Compound & Space group & Case & Method & Remark & Result \\
\hline
clean Mo(110) surface & - & surface Mo atom (bonded to 10 Mo, and to Cl of the adsorbate; level with the adsorbate-free surface's top heavy atom; one of 9 alike) beside reacted GeCl4 (split into Ge (on Mo) and 4 × Cl (on Mo)), 0.89 nm⁻² coverage & r2SCAN on r2SCAN+rVV10 geometries & other products may be lower & Q_Bader of Mo (ground state) 0.14 e; Bader charge of Mo with the core hole (hole charge included) -0.28 e; spread of initial-state Mo 3d5/2 binding-energy shifts over like sites (maximum minus minimum) 0.10 eV \\
clean Ag(111) surface & - & Mo atom (in ClMoO2; bonded to 2 O and Cl, and to Ag of the surface) of the adsorbed product of the step MoO2Cl2 → MoO2Cl* + Cl*, 0.87 nm⁻² coverage & r2SCAN on r2SCAN+rVV10 geometries & the product may have lower forms & Q_Bader of Mo (ground state) 2.00 e; Bader charge of Mo with the core hole (hole charge included) 1.56 e; adsorbate's uptake of Bader electrons in response to core ionisation (overstates the charge transfer) 1.18 \\
HfO2 (amorphous, 6.7 surface F per nm²) & - & Mo atom (bonded to 6 F, and to O of the surface) of intact adsorbed MoF6, 0.84 nm⁻² coverage & r2SCAN on r2SCAN+rVV10 geometries & one small patch, and a learned potential made the glass; the surface is metastable, as it has a lower form; a bond of the surface opens & Q_Bader of Mo (ground state) 3.06 e \\
bare (001) surface of monoclinic ZrO2 & - & Mo atom (in ClMoO2; bonded to 2 O and Cl, and to 2 O of the surface) of reacted MoO2Cl2 (split into ClMoO2 (on O and Zr) and Cl (on Zr)), 0.93 nm⁻² coverage & r2SCAN on r2SCAN+rVV10 geometries & the surface is metastable, as it has a lower form; other products may be lower & Q_Bader of Mo (ground state) 2.63 e \\
OsAl & Pm-3m & Mo on Os's site & r2SCAN & - & partial charge on molybdenum from Bader analysis -0.11 e; Mo magnetic moment 0 Bohr magnetons; defect relaxation volume 4.0 Å^3; closest Mo-Os contact 2.60 Å; closest Mo-Al contact 2.65 Å \\